First-principles data

Q: What does r2SCAN+rVV10 give for Mo(C6H6)2 adsorbed on a full inhibitor layer of acetylacetone (enol) (bound by Hacac + OH* → C5H7O2* + H2O; 3.6 per nm²) on amorphous Al2O3 with 7.2 OH per nm² (1.11 nm² cell) (remark: one patch of a glass that a learned potential made; the slab has a lower form)?
A: The closest C···H contact, C of the molecule to H of an inhibitor is 2.62 Å, the vertical position of the precursor's Mo atom relative to the topmost non-hydrogen atom of the unperturbed layer, positive above is 2.6 Å and the net Bader charge of the adsorbed molecule is 0.00 e.